First-principles data

Within LDA, ZrAg3S4 (P-43m) is found to have an electronic density of states near the Fermi level (within about 0.2 eV) of 0.941 states/eV per atom.

CrRuFe2P4 (Pm) was studied in LAK (remark: doubtful: it includes the strain energy of another functional's geometry), where its heat of formation equals -0.24 eV per atom.

Within optB88-vdW, SnGe5Se5Te (P3m1) is found to have a calculated E_gap of 0.50 eV.

Within rev-vdW-DF2, Hf2S3Te (C2/m) (-2% uniaxial strain along [010]) is found to have a calculated E_gap of 0.00 eV.

Within HSE06, Cd₃HgS₄ (#160) (+1% biaxial strain in the (11-20) plane) is found to have a calculated E_gap of 1.41 eV.

Al3NiCu2 (P4mm) was studied in r²SCAN-L (remark: doubtful: it includes the strain energy of another functional's geometry), where its heat of formation equals -0.31 eV per atom.

Ca₂CdTe₃ (#71) (on the lattice of Ca2MgTe3) was studied in RS-DDH, where its calculated E_gap equals 1.68 eV.

NiPt2Cu3 (Pmmm) was studied in OFR2, where its net magnetization equals 0.19 μB/atom.

Ag2HgSiSeTe3 (Cm) was studied in LDA, where its heat of formation equals -0.04 eV per atom.

VCo₃ (#139) was studied in MACE-MPA-0 (machine-learned potential) (remark: without LO-TO splitting), where its maximum zone-center phonon frequency (no LO-TO splitting) equals 226 cm^-1.

YTi2N3 (I4/mmm) was studied in PET-OMAD-S (machine-learned potential), where its lowest optical phonon frequency at Γ (imaginary shown as negative) equals 189.6 cm^-1.

Y₂CS (#166) was studied in PET-MAD-S 1.6 (machine-learned potential), where its incompressibility equals 99 GPa.

Within LDA, LiPd₂ (#227) is found to have a Poisson's ratio (Voigt–Reuss–Hill average) of 0.294, a longitudinal wave velocity of the polycrystalline aggregate of 5.142 km/s, an isotropic aggregate VS of 2.777 km/s and an elastic Debye temperature θD of 368.6 K.

Within HSE06+D3, AlSe₂ (#2) (on the lattice of AlS2) is found to have an incompressibility of 33 GPa.

Ge₃AsO₄F₃ (#146) was studied in HSE06 (remark: doubtful: it includes the strain energy of another functional's geometry), where its heat of formation equals -1.57 eV per atom.

Mn3CuAl4 (Pmmm) (+1.2% biaxial strain in the (001) plane) was studied in PBEsol, where its net magnetization equals 0.65 μB/atom.